Computed values

Crystal; Symmetry; System; Method; Remark; Result
wurtzite AlN; P63mc; Y on Al's site next to a vacancy of N, charge +2, spin 1/2, about Cs symmetry, nucleus: N with 4 Al at 1.82 to 1.91 Å, 1.82 Å from the atom with the most spin, mean of 2 alike; PBEsol on HSE06 geometries; the sign means little, as η is near 1; CQ(¹⁴N) -0.18 MHz
monoclinic HfO2; P21/c; Sn on Hf's site next to Zr on Hf's site, charge -2; DFT-r2SCAN; such values missed their lab check; "O 1s initial-state CLS (binding-energy scale, perfect-crystal reference) of one atom at a distance of 3.0 Å from the defect centre -0.43 eV; O 1s initial-state CLS (binding-energy scale, perfect-crystal reference) of one atom at a distance of 3.2 Å from the defect centre -0.85 eV; O 1s initial-state CLS (binding-energy scale, perfect-crystal reference) of one atom at a distance of 3.5 Å from the defect centre -0.81 eV; O 1s initial-state CLS (binding-energy scale, perfect-crystal reference) of one atom at a distance of 3.8 Å from the defect centre -0.31 eV; O 1s initial-state CLS (binding-energy scale, perfect-crystal reference) of one atom at a distance of 4.0 Å from the defect centre -0.76 eV; O 1s initial-state CLS (binding-energy scale, perfect-crystal reference) of one atom at a distance of 4.1 Å from the defect centre -0.30 eV"
Si-I; -; boron-silicon pair (B_{Si}–Si_{i}), total magnetization (μB): 1 for q = 0, 0 for q = -1; DFT-HSE06; "one charge is never the lowest (negative U); such values missed their lab check"; emission bandwidth at 0 K for hole capture by a center of charge -1 0.16 eV
the reaction Al(CH3CH(CH2)CH3)3* → Al(CH3CH(CH2)CH3)2* + CH3CH(CH2)CH3* on Al/Ru-terminated RuAl(110); -; -; rev-vdW-DF2; -; "aluminum-carbon distance in the activated complex (bond being broken) 3.21 Å; imaginary frequency of the transition state (magnitude, rigid slab) 103 cm⁻¹; Bader charge on the adsorbate in the transition state (net) 0.27 e; ΔZPE‡ (forward) -0.06 eV"